We ran OFR2 on Y3SnAs4 (space group Pm-3m) (remark: doubtful: it includes the strain energy of another functional's geometry) and found that its energy of mixing ΔE$_{mix}$ (reference states: SnAs and YAs, both in space group Fm$\bar{3}$m) is 78.52 meV atom⁻¹.

We ran LDA on YSnAs2 (space group P4/mmm) (remark: doubtful: the cell and its end members may not have kept one structure) and found that its energy of mixing ΔE$_{mix}$ (reference states: SnAs and YAs, both in space group Fm$\bar{3}$m) is 108.3 meV atom⁻¹.